DFT results

According to r2SCAN-L, AgTaPt2 (space group #25) has a formation energy of -0.30 eV per atom.
According to hybrid DFT (HSE06), K2MgGeTe4 (space group #121) has a density of 4.204 g/cm³, a mean distance to the nearest neighbour of 2.881 Å, a lattice constant a of 8.680 Å, a lattice constant c of 7.188 Å and a mean distance from the Ge site to its 4 nearest neighbours of 2.605 Å.
According to hybrid DFT (HSE06), NaAlO2 (space group #122) (remark: without LO-TO splitting) has a highest zone-center phonon of 810 cm⁻¹.
According to DFT (PBEsol), AuIrSe2 (space group #166) (remark: without LO-TO splitting) has a highest zone-center phonon of 280 cm⁻¹.
According to SevenNet-0+D3(BJ) (machine-learned potential), Cs3F2Cl (space group #164) has a bulk modulus of 19 GPa.
At the MACE-MPA-0 (machine-learned potential) level, Ag5Cu (space group Pmmm) shows a shear modulus (Hill average) of 24.39 GPa, a Young's modulus (Hill average) of 66.93 GPa, a Poisson's ratio (Hill average) of 0.372, a longitudinal speed of sound in a polycrystal of 3.502 km/s, a transverse speed of sound in a polycrystal of 1.582 km/s and an elastic Debye temperature of 206.1 K.
At the DFT (LDA) level, TaWSiC3 (space group P3m1) shows a density of states within about 0.2 eV of the Fermi level of 0.408 states/eV per atom.
At the MACE-MPA-0 (machine-learned potential) level, V2In2N (space group R-3m) shows a volume of 15.4 Å³ per atom.
At the DFT (PBEsol) level, RbAlPH (space group #186) shows an elastic constant C13 of 19.81 GPa, an elastic constant C33 of 56.77 GPa, an elastic constant C44 of 25.52 GPa, a Poisson's ratio (Hill average) of 0.237, a longitudinal speed of sound in a polycrystal of 5.180 km/s and a transverse speed of sound in a polycrystal of 3.042 km/s.
According to DFT (r2SCAN), TiNiGe (space group #62) (+1% axial strain in the [010] direction) has a volume of 13.8 Å³ per atom.
According to DFT (r2SCAN), ordered Cs0.25K0.75Cl (space group #65) (ε_biax = +1.5% in the (010) plane) has a volume of 35.1 Å³ per atom.
According to rev-vdW-DF2, FeNi3Al4 (space group #123) has a calculated band gap of 0.00 eV.